Computed values

* hexagonal Sc₂Ni₃Al (space group P6₃/mmc, hexagonal): r²SCAN principal EFG component V_zz at the Sc site 0.60 ×10²¹ V/m², Sc quadrupolar asymmetry parameter η_Q 0.00, Sc quadrupolar coupling magnitude 3.17 MHz, highest pure quadrupole resonance frequency of scandium 0.680 MHz, principal EFG component V_zz at the Ni site -1.84 ×10²¹ V/m², Ni quadrupolar asymmetry parameter η_Q 0.02
* monoclinic Cs₂GaAcI₆ (space group C2/m, monoclinic): r2SCAN+rVV10 principal EFG component V_zz at the Cs site -2.99 ×10²¹ V/m², Cs quadrupolar asymmetry parameter η_Q 0.43, Cs quadrupolar coupling magnitude 0.248 MHz, highest pure quadrupole resonance frequency of cesium 0.052 MHz, principal EFG component V_zz at the Ga site 0.60 ×10²¹ V/m², Ga quadrupolar asymmetry parameter η_Q 0.59
* trigonal AcBiSnO₆ (space group P3̄1c, trigonal): r²SCAN principal EFG component V_zz at the Sn site 3.43 ×10²¹ V/m², Sn quadrupolar asymmetry parameter η_Q 0.00, principal EFG component V_zz at the O site -7.97 ×10²¹ V/m², O quadrupolar asymmetry parameter η_Q 0.98, O quadrupolar coupling magnitude 4.93 MHz, highest pure quadrupole resonance frequency of oxygen 1.31 MHz
* monoclinic C₇H₉BrCuN (space group C2/c, monoclinic): r2SCAN+rVV10 principal EFG component V_zz at the N site -6.79 ×10²¹ V/m², N quadrupolar asymmetry parameter η_Q 0.25, N quadrupolar coupling magnitude 3.36 MHz, highest pure quadrupole resonance frequency of nitrogen 2.73 MHz, principal EFG component V_zz at the Cu site -6.17 ×10²¹ V/m², Cu quadrupolar asymmetry parameter η_Q 0.31
* tetragonal TaMnFe₂C (space group P4/mmm, tetragonal): r²SCAN principal EFG component V_zz at the Ta site 3.04 ×10²¹ V/m², Ta quadrupolar asymmetry parameter η_Q 0.00, Ta quadrupolar coupling magnitude 233 MHz, highest pure quadrupole resonance frequency of tantalum 50.0 MHz, principal EFG component V_zz at the Mn site -2.51 ×10²¹ V/m², Mn quadrupolar asymmetry parameter η_Q 0.00
* tetragonal NaIn₄I₅ (space group I4/m, tetragonal): r2SCAN+rVV10 principal EFG component V_zz at the Na site 0.49 ×10²¹ V/m², Na quadrupolar asymmetry parameter η_Q 0.00, Na quadrupolar coupling magnitude 1.23 MHz, highest pure quadrupole resonance frequency of sodium 0.614 MHz, principal EFG component V_zz at the In site 0.84 ×10²¹ V/m², In quadrupolar asymmetry parameter η_Q 0.69
* rhombohedral Sr₄Pt₂Cu (space group R3̄m, rhombohedral): r²SCAN principal EFG component V_zz at the Cu site -0.20 ×10²¹ V/m², Cu quadrupolar asymmetry parameter η_Q 0.00, Cu quadrupolar coupling magnitude 1.04 MHz, highest pure quadrupole resonance frequency of copper 0.520 MHz
* monoclinic KC₆HO₄Cl₂·2H₂O (space group P2₁/c, monoclinic): r2SCAN+rVV10 principal EFG component V_zz at the K site -1.63 ×10²¹ V/m², K quadrupolar asymmetry parameter η_Q 0.67, K quadrupolar coupling magnitude 2.37 MHz, highest pure quadrupole resonance frequency of potassium 1.27 MHz
* BaCa3Zn (space group P21/m): r²SCAN principal EFG component V_zz at the Ba site -4.93 ×10²¹ V/m², Ba quadrupolar asymmetry parameter η_Q 0.81, Ba quadrupolar coupling magnitude 28.1 MHz, highest pure quadrupole resonance frequency of barium 15.5 MHz, principal EFG component V_zz at the Zn site -1.05 ×10²¹ V/m², Zn quadrupolar asymmetry parameter η_Q 0.23
* tetragonal BaNiAuP (space group P4/nmm, tetragonal): r²SCAN principal EFG component V_zz at the Ba site -12.9 ×10²¹ V/m², Ba quadrupolar asymmetry parameter η_Q 0.00, Ba quadrupolar coupling magnitude 73.8 MHz, highest pure quadrupole resonance frequency of barium 36.9 MHz, principal EFG component V_zz at the Ni site 0.59 ×10²¹ V/m², Ni quadrupolar asymmetry parameter η_Q 0.00
* monoclinic Cs₄AcO₄ (space group C2/m, monoclinic): r2SCAN+rVV10 principal EFG component V_zz at the Ac site -53.7 ×10²¹ V/m², Ac quadrupolar asymmetry parameter η_Q 0.94
* trigonal TlSrSbI₆ (space group P312, trigonal): r2SCAN+rVV10 principal EFG component V_zz at the Tl site 0.62 ×10²¹ V/m², Tl quadrupolar asymmetry parameter η_Q 0.00, principal EFG component V_zz at the Sr site 1.10 ×10²¹ V/m², Sr quadrupolar asymmetry parameter η_Q 0.00, Sr quadrupolar coupling magnitude 8.08 MHz, highest pure quadrupole resonance frequency of strontium 1.35 MHz
* orthorhombic CaPt₂Au₁₀ (space group Fmmm, orthorhombic): r²SCAN principal EFG component V_zz at the Ca site 1.45 ×10²¹ V/m², Ca quadrupolar asymmetry parameter η_Q 0.68, Ca quadrupolar coupling magnitude 1.43 MHz, highest pure quadrupole resonance frequency of calcium 0.291 MHz
* monoclinic Sr₂CaMoO₆ (space group C2/m, monoclinic): r²SCAN principal EFG component V_zz at the Sr site -5.02 ×10²¹ V/m², Sr quadrupolar asymmetry parameter η_Q 0.64, Sr quadrupolar coupling magnitude 37.0 MHz, highest pure quadrupole resonance frequency of strontium 5.96 MHz, principal EFG component V_zz at the Ca site -1.42 ×10²¹ V/m², Ca quadrupolar asymmetry parameter η_Q 0.07
* triclinic V₃W₃Cr (space group P1̄, triclinic): r²SCAN principal EFG component V_zz at the Cr site -0.45 ×10²¹ V/m², Cr quadrupolar asymmetry parameter η_Q 0.24, Cr quadrupolar coupling magnitude 1.63 MHz, highest pure quadrupole resonance frequency of chromium 0.821 MHz
* tetragonal Y₂MgGa (space group P4/mmm, tetragonal): r²SCAN principal EFG component V_zz at the Y site 0.17 ×10²¹ V/m², Y quadrupolar asymmetry parameter η_Q 0.00, principal EFG component V_zz at the Mg site 0.97 ×10²¹ V/m², Mg quadrupolar asymmetry parameter η_Q 0.00, Mg quadrupolar coupling magnitude 4.64 MHz, highest pure quadrupole resonance frequency of magnesium 1.39 MHz